First-principles data

Q: What does DFT-PBE give for TiO2 in P3221?
A: The theoretical band gap is 3.40 eV.
As measured, TiO2 (anatase, I41/amd) has a band gap of 3.18 eV.